Computed values

When the etch step (*O)2SiF2 + CH3F(g) → (*O)SiF3 + *OCH3 (CH3F breaking the Si-O back bond; once the site has reacted with 1 HF) on amorphous SiO2 with 4.1 OH per nm² (at the Si that starts bonded to F at 1.57, F at 1.58, O at 1.60 and O at 1.61 Å, whose 1.61 Å bond breaks, 1.45 nm² cell) is calculated with HSE06-D3(BJ)//r2SCAN+rVV10 with a ωB97M-V cluster correction (remark: not checked against measurements; one patch of a glass that a learned potential made; one site of one small amorphous model; the surface is metastable, as it has a lower form), the initial-state adsorption energy Ead (negative for binding) is -0.37 eV and the ΔE (separated reactants → product) is -0.43 eV. We ran LDA on wurtzite AlN co-doped with Mg (16.7% of cation sites) and Zr (16.7% of cation sites) ((0001) film at -1% biaxial strain, one quasi-random Al32Mg8Zr8N48 cell) (remark: the same calculation in r2SCAN+rVV10 missed its lab check) and found that its thickness coupling coefficient kt² is 15.7 %. When gaseous [GaH2Br]2 is calculated with PBE0-D3(BJ), the d(Ga-H), centre to ligand is 1.536 Å, the d(Ga-Br), centre to ligand is 2.507 Å, the q(Ga) of the central atom, IAO is 0.45 e, the net atomic charge of the central gallium atom by Bader partitioning is 1.25 e and the M···M distance (M = central atom) is 3.360 Å. We ran optB88-vdW//rev-vdW-DF2 on O3* dissociation to O2* and O* on the PhEt-covered Ru(0001) surface (1.3 PhEt/nm²) (1.59 nm² cell, PhEt: ethylbenzene) (remark: the same calculation in rev-vdW-DF2 missed its lab check on clean surfaces' barriers; no saddle, as the path falls straight to the products; a reactant or product has no intact minimum) and found that its apparent activation energy along the proposed path, relative to the reactant in the gas phase is -3.63 eV. We ran transition-state theory on r2SCAN+rVV10 on one CO molecule in bridged organosilica glass (SiCOH) with 25% CH2 and 75% O bridges (simulated as Si32C16O48H32) (remark: not checked against measurements; the glass is a bond-switching model; uncertain by an order of magnitude or more; a real film may be far more permeable; in some cells the top is approximate, as no saddle converged) and found that its lg P at 25 °C (permeability P in mol/(m·s·Pa), dilute permeant, median over 5 cells) is -23.8, its lg P at 200 °C (permeability P in mol/(m·s·Pa), dilute permeant, median over 5 cells) is -20.5 and its lg P at 400 °C (permeability P in mol/(m·s·Pa), dilute permeant, median over 5 cells) is -18.8. We ran HSE06 ΔSCF on r2SCAN+rVV10 geometries on a surface In atom (bonded to 3 As; 0.7 Å below the surface's top heavy atom; one of 6 alike) of InAs(110) (clean surface) (remark: its calibration, in a metal, may not carry over) and found that its In 3d5/2 photoelectron peak position on a vacuum-referenced binding-energy scale calibrated with one experimental line is 449.32 eV. When the Cl–Te pair (neutral atoms, isolated) (lowest electronic state found, head-on collision, by centre-of-mass energy) is calculated with scalar-relativistic r2SCAN (remark: not checked against measurements), the r_min(E = 1 eV) is 1.840 Å, the r_min(E = 3 eV) is 1.764 Å, the r_min(E = 10 eV) is 1.610 Å, the r_min(E = 30 eV) is 1.401 Å, the r_min(E = 100 eV) is 1.113 Å and the r_min(E = 300 eV) is 0.837 Å. When a N_i center in nickel monosilicide (Pnma, #62) (most stable site, N next to 2 Si and 3 Ni, N taken from NH3 with release of H2) is calculated with RPBE on rescaled r2SCAN geometries (remark: not checked against measurements), the heat of solution without zero-point correction is 3.05 eV and the E_sol incl. r2SCAN ZPE is 2.66 eV. We ran r2SCAN+rVV10 + harmonic transition-state theory on rescaled r2SCAN geometries and vibrations on F hopping between interstitial positions in ditantalum nitride (P-31m, #162) (in the fastest direction, within the (001) plane, under 1 bar each of HF and H2, as if the solution stayed dilute and no compound formed) (remark: not checked against measurements; reaching this path from the most stable site may cost more) and found that its base-10 logarithm of the permeability in atoms per meter per second at 100 °C is -26.1, its base-10 logarithm of the permeability in atoms per meter per second at 400 °C is -6.8 and its base-10 logarithm of the permeability in atoms per meter per second at 800 °C is 2.2. We ran rev-vdW-DF2 on the reaction MoF6* + SiI3* → MoF5* + SiFI3* on the Si-terminated Mo3Si(110) surface (remark: further bonds break past the saddle) and found that its Mo–F distance in the transition state, breaking bond is 2.45 Å, its length of the forming F-Si bond in the transition state is 2.18 Å, its modulus of the imaginary harmonic frequency of the transition structure on a rigid slab is 255 cm⁻¹, its q_ads(TS), net Bader charge is -1.73 e and its ZPE correction to Ea,fwd is 0.00 eV. We ran r2SCAN+rVV10 on BF3 adsorbed on hydroxylated monoclinic HfO2(-111), with 2.3 terminal OH, 2.3 bridging OH and 2.3 H2O per nm² (coverage 0.76 per nm², intact) (remark: a bond of the surface opens) and found that its q_ads (Bader, net) is -0.02 e and its shift in the local vacuum level above the surface upon adsorption is 0.40 eV. We ran r2SCAN + Landauer transport on H at the Σ17 (410)[001] symmetric tilt grain boundary in fcc Cu (interstitial, 1.26 solute atoms per nm²) (remark: this method missed its lab check on pure metals' clean boundaries; may not be converged) and found that its increase in resistance-area product over the clean boundary is 0.022 fΩ m², its AR is 0.151 fΩ m², its mean probability of electron backscattering at the interface is 14.7 % and its conductance per area from the Landauer formula is 0.9688 ×10¹⁵ S/m². When adsorbed NbBr5 on Si-terminated NbSi2(10-12) is calculated with detailed balance with unit sticking on RPBE//rev-vdW-DF2 (remark: the same calculation in rev-vdW-DF2 missed its lab check on binding energies; some starts fell apart, so it may be short-lived), the log10 of the desorption rate constant in s⁻¹ at 200 °C is 7.4, the log10 of the desorption rate constant in s⁻¹ at 300 °C is 9.2 and the log10 of the desorption rate constant in s⁻¹ at 400 °C is 10.5. We ran r2SCAN+rVV10 on wurtzite ZnO with Mg on 33.3% of the cation sites ((0001) film at +3% biaxial strain, one quasi-random Zn32Mg16O48 cell, uniform polarization reversal through the layered hexagonal structure) (remark: this method missed its lab check; real films switch at far lower fields) and found that its homogeneous-switching coercive field from the path's steepest slope, forward is 8.7 MV/cm and its backward-switching intrinsic Ec, from the steepest gradient of the energy–polarization path is 8.6 MV/cm. When the gas-phase dissociation InMe(Me-amd)⁻ → InMe + Me-amd⁻ (Me-amd: N,N'-dimethylacetamidinato) is calculated with ωB97M-V//ωB97X-D3(BJ) (remark: not checked against measurements), the energy change on dissociation at 0 K is 1.47 eV. We ran transition-state theory on optB88-vdW//r2SCAN+rVV10 on the reaction MoCl5 → MoCl4* + Cl* at a full inhibitor layer of butanethiol (bound by BuSH → C4H9* + S* + ½ H2; 2.7 per nm²), less one molecule per cell, on clean (110) facet of W (1.48 nm² cell, gas at 10 Pa) (remark: not checked against measurements; an unconfirmed saddle; the product can fall back, so it assumes a further step that takes 1 s; with estimated vibrations) and found that its base-10 logarithm of the per-site net rate in s⁻¹ at 250 °C, assuming no competing reactions is 1.6, its base-10 logarithm of the per-site net rate in s⁻¹ at 400 °C, assuming no competing reactions is 1.4 and its base-10 logarithm of the per-site net rate in s⁻¹ at 550 °C, assuming no competing reactions is 1.4.